Simulation summary

Formula & Space group & System & Theory & Remark & Energy difference ΔE with respect to the P63mc phase [meV/atom] \\
\hline
hexagonal tin disulfide & P6$_3$/mmc & - & PBE+D3(BJ)+SOC & doubtful: it includes the strain energy of another functional's geometry & 277.9 \\
MoN & P63mc & started as wurtzite & PET-OMAD-S (machine-learned potential) & - & 316.9 \\
SiC & P3m1 & - & DFT-PBEsol & - & 1.08 \\
beta-gallium(II) sulfide & - & initial space group P63/mmc & PBE+D3(BJ) & - & 0.21 \\
15R-zinc sulphide & - & - & PBE+D3(BJ) & doubtful: it includes the strain energy of another functional's geometry & 0.45 \\
hexagonal gallium nitride & P-6m2 & - & PET-OMat-S (machine-learned potential) & doubtful: it includes the strain energy of another functional's geometry & 625.8 \\
rhombohedral ordered ZnS$_{0.5}$Se$_{0.5}$ & R3m & - & Stillinger-Weber (force field) & - & 0.00 \\
HfC & P-6m2 & - & PET-OMat-S (machine-learned potential) & - & 234.2 \\
WN & F-43m & - & RPBE & doubtful: it includes the strain energy of another functional's geometry & 358.2 \\
3R-CaGe2 & R-3m & - & MACE-MPA-0 (machine-learned potential) & - & -15.52 \\
wurtzite MgS & P63mc & started as wurtzite & DFT-PBE & doubtful: it includes the strain energy of another functional's geometry & -6.71 \\
β-gallium selenide & - & - & RPBE+D3 & - & 0.00 \\